Simulation summary

[r2SCAN+rVV10] monoclinic ZrTi2SeS5 (space group Cm, #8): hole mass (harmonic mean over directions) = 0.271 m_e
[r²SCAN] hexagonal Cu6In2SnSb (space group P-6m2, #187): density = 8.254 g/cm³, mean distance to the nearest neighbour = 2.544 Å, lattice constant a = 4.340 Å, lattice constant c = 10.50 Å, mean distance from the Cu site to its 11 nearest neighbours = 2.768 Å
[B3PW91] K2TeBrCl5 (space group I4mm): theoretical smallest direct gap = 3.760 eV
[rVV10] trigonal TiW2Se4Te2 (space group P3m1, #156): formation energy = -0.41 eV/atom
[PBEsol] orthorhombic Au7AgCoSn3 (space group Imm2, #44): largest spin moment on one atom = 1.044 μB
[PBEsol] orthorhombic IrCr2SbO8 (space group Cmmm, #65), +1.5% uniaxial strain along [001]: density of states within about 0.4 eV of the Fermi level = 0.271 states/eV per atom, spin polarisation near the Fermi level = 77.64 %, largest spin moment on one atom = 2.324 μB, energy relative to the unstrained cell = 2.601 meV/atom, uniaxial stress, positive in tension = 5.611 GPa
[PBEsol] RuCo2Ni (space group Cm), +1.5% biaxial strain in the (010) plane: density of states within about 0.2 eV of the Fermi level = 1.441 states/eV per atom, mean Fermi velocity = 2.452 10⁵ m/s, spin polarisation near the Fermi level = -9.88 %, largest spin moment on one atom = 1.420 μB, mean in-plane stress, positive in tension = 6.265 GPa
[PET-OMat-S (machine-learned potential)] rhombohedral Hf2Mn3Fe (space group R-3m, #166): shear modulus (Hill average) = 51.08 GPa, Young's modulus (Hill average) = 137.4 GPa, elastic constant C11 = 191.0 GPa, elastic constant C12 = 112.0 GPa, elastic constant C13 = 120.2 GPa, elastic constant C33 = 263.9 GPa